First-principles data

Sn(NMe2)4 adsorbed on Si(100)-(2×1), with one NH2 and one H on each dimer, and every NH2 on the same side of the row, coverage 0.85 per nm², intact by r2SCAN+rVV10 -> shortest bond length between an Sn atom of the adsorbate and an N atom of the surface 2.71 Å, shortest donor-H-to-acceptor distance in N-H···N hydrogen bonds from the surface 2.12 Å, largest change in d(Sn–N) from the free to the adsorbed molecule 0.059 Å, largest change in d(C–H) from the free to the adsorbed molecule 0.012 Å